First-principles data

amorphous In-Ga-Zn-O (In:Ga:Zn = 1:2:1), O atom (neighbours Ga at 1.80 Å (which has 5 O), In at 2.13 Å (5 O), In at 2.25 Å (4 O); 3.41 Å from the defect) at an O vacancy with one H 3.9 Å away (charge -1; as H on metal; the missing O was bonded to 2 Ga and 1 Zn; the metals nearest to the vacant site are Ga at 1.3 Å, Ga at 2.1 Å, In at 2.1 Å, Ga at 3.3 Å and Ga at 3.4 Å)
functional: r2SCAN
remark: not checked against measurements; a learned potential made the glass; metals trap two of the electrons, and in HSE06 such forms are almost never as stable as charge +1; without the cell's charged background, about 0.2 eV higher per unit of positive charge; with the core hole its sign may differ
initial-state ΔBE(O 1s) vs. the O mean in the defect-free film: -0.82 eV
initial-state O 1s core-level binding energy shift relative to the same atom in the defect-free structure: -0.49 eV

amorphous In-Ga-O with In:Ga = 1:1, O atom (bonded to 1 In and 2 Ga; 2.50 Å from the defect) at an O vacancy holding one H (charge -1; as H on metal; the missing O was bonded to 2 In and 1 Ga; nearest metals Ga at 1.5 Å, In at 1.8 Å, In at 2.3 Å, Ga at 3.0 Å and Ga at 3.3 Å)
functional: r2SCAN
remark: not checked against measurements; a learned potential made the glass; it may ionize in a larger cell; metals trap two of the electrons, and in HSE06 such forms are almost never as stable as charge +1; without the cell's charged background, about 0.2 eV higher per unit of positive charge; with the core hole its sign may differ
initial-state ΔBE(O 1s) vs. the O mean in the defect-free film: 0.17 eV
initial-state O 1s core-level binding energy shift relative to the same atom in the defect-free structure: 0.10 eV

amorphous Ga-Zn-O with Ga:Zn = 1:2, O atom (bonded to 1 Ga and 3 Zn; 2.97 Å from the defect) at an O vacancy (charge 0; the missing O was bonded to 1 Ga and 2 Zn; nearest metals Zn at 1.3 Å, Ga at 1.6 Å, Zn at 1.7 Å, Zn at 3.4 Å and Ga at 3.5 Å)
functional: r2SCAN
remark: not checked against measurements; a learned potential made the glass; with the core hole its sign may differ
initial-state ΔBE(O 1s) vs. the O mean in the defect-free film: 0.07 eV
initial-state O 1s core-level binding energy shift relative to the same atom in the defect-free structure: -0.10 eV

amorphous In-Ga-Zn-O (In:Ga:Zn = 2:1:3), O atom (bonded to 4 In; 3.02 Å from the defect) at interstitial H (charge -1; as a hydroxyl; nearest metals Zn at 2.5 Å, Zn at 2.6 Å, Zn at 2.6 Å, Ga at 2.7 Å and In at 2.7 Å)
functional: r2SCAN
remark: not checked against measurements; a learned potential made the glass; it may ionize in a larger cell; metals trap two of the electrons, and in HSE06 such forms are almost never as stable as charge +1; without the cell's charged background, about 0.2 eV higher per unit of positive charge; with the core hole its sign may differ
initial-state ΔBE(O 1s) vs. the O mean in the defect-free film: 0.23 eV
initial-state O 1s core-level binding energy shift relative to the same atom in the defect-free structure: 0.07 eV

amorphous In-Ga oxide (In:Ga = 2:1), O atom (bonded to 3 In; 2.97 Å from the defect) at an O vacancy (charge 0; the missing O was bonded to 2 In and 1 Ga; nearest metals Ga at 1.7 Å, In at 1.9 Å, In at 2.4 Å, In at 3.0 Å and Ga at 3.1 Å)
functional: r2SCAN
remark: not checked against measurements; a learned potential made the glass; with the core hole its sign may differ
initial-state ΔBE(O 1s) vs. the O mean in the defect-free film: -0.06 eV
initial-state O 1s core-level binding energy shift relative to the same atom in the defect-free structure: 0.24 eV

amorphous In-Ga-Zn-O (In:Ga:Zn = 4:2:3), O atom (bonded to 1 In, 1 Ga and 1 Zn; 3.03 Å from the defect) at interstitial H (charge -1; as a hydroxyl; nearest metals Zn at 2.4 Å, In at 2.7 Å, In at 2.8 Å, In at 2.8 Å and Ga at 3.4 Å)
functional: r2SCAN
remark: not checked against measurements; a learned potential made the glass; it may ionize in a larger cell; metals trap two of the electrons, and in HSE06 such forms are almost never as stable as charge +1; includes a lasting rearrangement of the glass; without the cell's charged background, about 0.2 eV higher per unit of positive charge; with the core hole its sign may differ
initial-state ΔBE(O 1s) vs. the O mean in the defect-free film: 0.27 eV
initial-state O 1s core-level binding energy shift relative to the same atom in the defect-free structure: 0.11 eV

amorphous In-Ga-Zn oxide (In:Ga:Zn = 2:3:1), O atom (bonded to 1 In, 1 Ga and 1 Zn; 3.19 Å from the defect) at an O vacancy with one H 3.0 Å away (charge -1; as H on metal; the missing O was bonded to 2 Ga and 1 Zn; the metals nearest to the vacant site are Zn at 1.8 Å, In at 2.0 Å, In at 2.5 Å, Ga at 3.3 Å and Ga at 3.5 Å)
functional: r2SCAN
remark: not checked against measurements; a learned potential made the glass; metals trap two of the electrons, and in HSE06 such forms are almost never as stable as charge +1; includes a lasting rearrangement of the glass; without the cell's charged background, about 0.2 eV higher per unit of positive charge; with the core hole its sign may differ
initial-state ΔBE(O 1s) vs. the O mean in the defect-free film: -0.27 eV
initial-state O 1s core-level binding energy shift relative to the same atom in the defect-free structure: -0.29 eV

amorphous In-Ga-Zn-O (In:Ga:Zn = 10:1:1), O atom (bonded to 3 In; 3.93 Å from the defect) at an O vacancy (charge 0; the missing O was bonded to 4 In; nearest metals In at 1.8 Å, In at 2.0 Å, In at 2.4 Å, In at 2.7 Å and In at 3.9 Å)
functional: r2SCAN
remark: not checked against measurements; a learned potential made the glass; with the core hole its sign may differ
initial-state ΔBE(O 1s) vs. the O mean in the defect-free film: -0.40 eV
initial-state O 1s core-level binding energy shift relative to the same atom in the defect-free structure: -0.20 eV

amorphous In-Ga-Zn-O (In:Ga:Zn = 3:2:1), O atom (bonded to 2 In and 2 Ga; 3.92 Å from the defect) at an O vacancy holding one H (charge +1; as H on metal; the missing O was bonded to 2 In and 2 Ga; nearest metals Ga at 1.8 Å, Ga at 2.1 Å, In at 2.5 Å, In at 2.6 Å and In at 3.6 Å)
functional: r2SCAN
remark: not checked against measurements; a learned potential made the glass; without the cell's charged background, about 0.2 eV higher per unit of positive charge; with the core hole its sign may differ
initial-state ΔBE(O 1s) vs. the O mean in the defect-free film: 0.43 eV
initial-state O 1s core-level binding energy shift relative to the same atom in the defect-free structure: 0.08 eV

amorphous In-Ga-Zn-O (In:Ga:Zn = 1:4:1), O atom (bonded to 1 In and 2 Ga; 3.03 Å from the defect) at an O vacancy (charge +2; the missing O was bonded to 3 Ga; nearest metals Ga at 1.6 Å, Ga at 2.3 Å, Ga at 3.0 Å, Ga at 3.2 Å and Ga at 3.3 Å)
functional: r2SCAN
remark: not checked against measurements; a learned potential made the glass; includes a lasting rearrangement of the glass; without the cell's charged background, about 0.2 eV higher per unit of positive charge; with the core hole its sign may differ
initial-state ΔBE(O 1s) vs. the O mean in the defect-free film: -0.50 eV
initial-state O 1s core-level binding energy shift relative to the same atom in the defect-free structure: -0.02 eV

amorphous In-Ga oxide (In:Ga = 1:2), O atom (bonded to 2 In and 1 Ga; 2.69 Å from the defect) at interstitial H (charge -1; as a hydroxyl; nearest metals Ga at 2.5 Å, In at 2.7 Å, Ga at 3.1 Å, In at 3.2 Å and Ga at 3.2 Å)
functional: r2SCAN
remark: not checked against measurements; a learned potential made the glass; the structure isn't a minimum in HSE06; metals trap two of the electrons, and in HSE06 such forms are almost never as stable as charge +1; includes a lasting rearrangement of the glass; without the cell's charged background, about 0.2 eV higher per unit of positive charge; with the core hole its sign may differ
initial-state ΔBE(O 1s) vs. the O mean in the defect-free film: -0.43 eV
initial-state O 1s core-level binding energy shift relative to the same atom in the defect-free structure: 0.18 eV

amorphous In-Zn-O with In:Zn = 1:3, O atom (bonded to 1 In and 3 Zn; 3.54 Å from the defect) at an O vacancy with one H 2.1 Å away (charge -1; as H on metal; the missing O was bonded to 2 In and 2 Zn; the metals nearest to the vacant site are Zn at 1.7 Å, In at 2.0 Å, Zn at 2.3 Å, In at 2.6 Å and Zn at 2.6 Å)
functional: r2SCAN
remark: not checked against measurements; a learned potential made the glass; it may ionize in a larger cell; metals trap two of the electrons, and in HSE06 such forms are almost never as stable as charge +1; without the cell's charged background, about 0.2 eV higher per unit of positive charge; with the core hole its sign may differ
initial-state ΔBE(O 1s) vs. the O mean in the defect-free film: -0.06 eV
initial-state O 1s core-level binding energy shift relative to the same atom in the defect-free structure: -0.18 eV

amorphous In-Zn-O with In:Zn = 5:1, O atom (bonded to 4 In; to 3 In without the defect; 2.74 Å from the defect) at interstitial H (charge -1; as H on metal; nearest metals In at 1.8 Å, Zn at 1.9 Å, In at 2.8 Å, Zn at 2.9 Å and In at 2.9 Å)
functional: r2SCAN
remark: not checked against measurements; a learned potential made the glass; usually not the lowest form at this charge; without the cell's charged background, about 0.2 eV higher per unit of positive charge; with the core hole its sign may differ
initial-state ΔBE(O 1s) vs. the O mean in the defect-free film: -0.57 eV
initial-state O 1s core-level binding energy shift relative to the same atom in the defect-free structure: -0.36 eV

amorphous Ga-Zn-O with Ga:Zn = 5:1, O atom (bonded to 2 Ga; to 2 Ga and 1 Zn without the defect; 1.48 Å from the defect) at interstitial H (charge -1; as a hydroxyl; nearest metals Zn at 2.5 Å, Ga at 2.5 Å, Ga at 2.6 Å, Ga at 2.6 Å and Ga at 2.8 Å)
functional: r2SCAN
remark: not checked against measurements; a learned potential made the glass; metals trap two of the electrons; without the cell's charged background, about 0.2 eV higher per unit of positive charge; with the core hole its sign may differ
initial-state ΔBE(O 1s) vs. the O mean in the defect-free film: -0.14 eV
initial-state O 1s core-level binding energy shift relative to the same atom in the defect-free structure: -0.39 eV

amorphous Ga-Zn-O with Ga:Zn = 1:5, O atom (neighbours Ga at 1.85 Å (which has 4 O), Zn at 1.94 Å (4 O), Zn at 1.99 Å (4 O); 2.36 Å from the defect) at an O vacancy (charge +2; the missing O was bonded to 1 Ga and 2 Zn; nearest metals Zn at 2.0 Å, Zn at 2.7 Å, Ga at 2.7 Å, Zn at 2.8 Å and Zn at 3.0 Å)
functional: r2SCAN
remark: not checked against measurements; a learned potential made the glass; includes a lasting rearrangement of the glass; without the cell's charged background, about 0.2 eV higher per unit of positive charge; with the core hole its sign may differ
initial-state ΔBE(O 1s) vs. the O mean in the defect-free film: -0.01 eV
initial-state O 1s core-level binding energy shift relative to the same atom in the defect-free structure: 0.45 eV

amorphous In-Ga-Zn oxide (In:Ga:Zn = 5:1:6), O atom (bonded to 2 In and 2 Ga; 2.78 Å from the defect) at interstitial H (charge -1; as H on metal; nearest metals Zn at 1.6 Å, In at 2.6 Å, Zn at 2.7 Å, Ga at 3.1 Å and Zn at 3.1 Å)
functional: r2SCAN
remark: not checked against measurements; a learned potential made the glass; usually not the lowest form at this charge; includes a lasting rearrangement of the glass; without the cell's charged background, about 0.2 eV higher per unit of positive charge; with the core hole its sign may differ
initial-state ΔBE(O 1s) vs. the O mean in the defect-free film: 0.71 eV
initial-state O 1s core-level binding energy shift relative to the same atom in the defect-free structure: -0.22 eV

low-density a-InGaZnO4 (ρ = 5.24 g/cm³), O atom (bonded to 3 In; to 4 In without the defect; 3.00 Å from the defect) at an O vacancy with one H 3.9 Å away (charge -1; as H on metal; the missing O was bonded to 2 In and 1 Ga; the metals nearest to the vacant site are In at 1.6 Å, In at 2.0 Å, In at 2.9 Å, In at 3.5 Å and Ga at 3.5 Å)
functional: r2SCAN
remark: not checked against measurements; a learned potential made the glass; metals trap two of the electrons, and in HSE06 such forms are almost never as stable as charge +1; without the cell's charged background, about 0.2 eV higher per unit of positive charge; with the core hole its sign may differ
initial-state ΔBE(O 1s) vs. the O mean in the defect-free film: -0.35 eV
initial-state O 1s core-level binding energy shift relative to the same atom in the defect-free structure: -0.35 eV

amorphous In-Ga-Zn oxide (In:Ga:Zn = 3:1:2), O atom (bonded to 2 In and 2 Zn; to 3 In and 1 Zn without the defect; 2.58 Å from the defect) at an O vacancy holding two H (charge 0; as two H on metals; the missing O was bonded to 4 In; nearest metals In at 2.1 Å, In at 2.2 Å, In at 2.5 Å, In at 2.5 Å and Ga at 3.6 Å)
functional: r2SCAN
remark: not checked against measurements; a learned potential made the glass; with the core hole its sign may differ
initial-state ΔBE(O 1s) vs. the O mean in the defect-free film: 0.03 eV
initial-state O 1s core-level binding energy shift relative to the same atom in the defect-free structure: 0.13 eV

amorphous In-Ga-Zn oxide (In:Ga:Zn = 3:1:1), O atom (bonded to 3 In; 2.74 Å from the defect) at an O vacancy holding one H (charge -1; as H on metal; the missing O was bonded to 2 In and 2 Zn; nearest metals Zn at 1.7 Å, In at 1.9 Å, Zn at 2.2 Å, In at 2.4 Å and Zn at 3.3 Å)
functional: r2SCAN
remark: not checked against measurements; a learned potential made the glass; it may ionize in a larger cell; metals trap two of the electrons, and in HSE06 such forms are almost never as stable as charge +1; without the cell's charged background, about 0.2 eV higher per unit of positive charge; with the core hole its sign may differ
initial-state ΔBE(O 1s) vs. the O mean in the defect-free film: -0.19 eV
initial-state O 1s core-level binding energy shift relative to the same atom in the defect-free structure: -0.17 eV

amorphous In-Zn-O with In:Zn = 1:2, O atom (bonded to 1 In and 3 Zn; 2.98 Å from the defect) at an O vacancy with one H 3.9 Å away (charge -1; as H on metal; the missing O was bonded to 1 In and 3 Zn; the metals nearest to the vacant site are In at 1.7 Å, Zn at 1.8 Å, In at 2.4 Å, In at 2.5 Å and Zn at 3.2 Å)
functional: r2SCAN
remark: not checked against measurements; a learned potential made the glass; it may ionize in a larger cell; metals trap two of the electrons, and in HSE06 such forms are almost never as stable as charge +1; includes a lasting rearrangement of the glass; without the cell's charged background, about 0.2 eV higher per unit of positive charge; with the core hole its sign may differ
initial-state ΔBE(O 1s) vs. the O mean in the defect-free film: 0.29 eV
initial-state O 1s core-level binding energy shift relative to the same atom in the defect-free structure: 0.08 eV

amorphous In-Zn oxide (In:Zn = 2:1), O atom (bonded to 3 In; 3.79 Å from the defect) at interstitial H (charge -1; as H on metal; nearest metals Zn at 1.6 Å, Zn at 1.8 Å, Zn at 2.9 Å, In at 2.9 Å and In at 3.1 Å)
functional: r2SCAN
remark: not checked against measurements; a learned potential made the glass; usually not the lowest form at this charge; without the cell's charged background, about 0.2 eV higher per unit of positive charge; with the core hole its sign may differ
initial-state ΔBE(O 1s) vs. the O mean in the defect-free film: -0.24 eV
initial-state O 1s core-level binding energy shift relative to the same atom in the defect-free structure: 0.04 eV

am-In2O3, O atom (neighbours In at 2.12 Å (which has 5 O), In at 2.13 Å (5 O), In at 2.16 Å (4 O); 2.64 Å from the defect) at interstitial H (charge -1; as H on metal; nearest metals In at 1.9 Å, In at 2.0 Å, In at 2.8 Å, In at 3.0 Å and In at 3.3 Å)
functional: r2SCAN
remark: not checked against measurements; a learned potential made the glass; usually not the lowest form at this charge; without the cell's charged background, about 0.2 eV higher per unit of positive charge; with the core hole its sign may differ
initial-state ΔBE(O 1s) vs. the O mean in the defect-free film: -0.46 eV
initial-state O 1s core-level binding energy shift relative to the same atom in the defect-free structure: -0.83 eV